Compound & Space group & Theory & Result \\
\hline
hexagonal Ga2CrNb6 & P-62m, #189 & DFT (r2SCAN) & NN Nb–Cr separation 2.50 angstrom; NN Nb–Ga separation 2.74 angstrom \\
orthorhombic IrTbSi & Pnma, #62 & DFT (r2SCAN) & ε″ (interband, 0.5 eV) 27; ε″ (interband, 0.75 eV) 23; ε″ (interband, 1 eV) 22; ε″ (interband, 1.25 eV) 24; ε″ (interband, 1.5 eV) 20; ε″ (interband, 2 eV) 13 \\
monoclinic NaY(CO3)2 (sodium yttrium carbonate) & C2/c, #15 & r²SCAN shifted to the HSE06 gap & direct absorption edge (α = 1 μm⁻¹) 7.02 eV; calculated offset of the absorption onset above the band gap 0.95 eV; direct absorption edge (α = 10 μm⁻¹) 7.76 eV; direct contribution to the absorption coefficient at 589 nm 0.00 per μm; theoretical maximum power conversion efficiency of a 0.5 μm thick solar cell from direct absorption 0.0 % \\
orthorhombic TiHf2C3 & Pnma, #62 & hybrid DFT (HSE06) & calculated E_gap 0.00 eV \\
Na2BeB2O5 & C2/c & r²SCAN + spin-orbit coupling & magnitude of the valence-band spin splitting 0.00 meV; k-linear spin-splitting coefficient of the valence band 0.00 eV Å; conduction band spin-splitting energy 0.00 meV; spin-splitting coefficient αCB 0.00 eV Å \\
tetragonal Zn4MnPo5 & I-4, #82 & r²SCAN+rVV10 & magnitude of ms(Mn) with SOC 4.41 μ_B \\
tetragonal Pt5Rh4V4 & I4/m, #87 & DFT (r2SCAN) & net magnetic moment μ 0.00 μB per atom \\
MnNiAl2 & P4/mmm & DFT (r2SCAN) & bare Drude plasma energy 6.18 eV; lowest of the three principal unscreened plasma energies 5.66 eV; lowest plasmon energy 18.28 eV; solar absorptivity of the opaque material 44 %; daylight transmittance of a 10 nm film 30 %; width of the energy range where the principal components of Re ε differ in sign 0.00 eV \\